{"compound": "a Ge vacancy near the interface of SiO2 on Si0.75Ge0.25(110) strained to Si", "system": "2.9 Å into the Si0.75Ge0.25 from interface 1, at a site bonded to 1 Ge + 3 Si", "method": "HSE06", "remark": "one site in one model", "total spin magnetisation in charge state +1 [μB]": 1, "minimum Si-Ge distance across the vacancy (q = +1) [Å]": 2.83, "largest Hirshfeld atomic magnetic moment, on Si, in charge state +1 [μB]": 0.38}
{"compound": "O dangling bond (backed by two Hf) with F in place of the O near the interface of amorphous HfO2 on monolayer MoS2", "system": "1.2 Å from interface 1 on the amorphous HfO₂ side", "method": "HSE06+D3(BJ)", "remark": "one site in one model", "total spin magnetisation in charge state 0 [μB]": 0.00, "shortest bond length of the F atom, to Hf, charge state 0 [Å]": 2.092, "IAO-based partial atomic charge on F at total charge 0 [e]": -0.52}